Calculated properties

Calculations on MoF6 on an otherwise clean Al(111) surface (molecular adsorption, coverage 0.91 nm⁻²) with rev-vdW-DF2 (remark: at best metastable, as a reacted form is lower in r2SCAN+rVV10) yield a length of the shortest adsorbate-to-surface F-Al bond of 1.81 Å.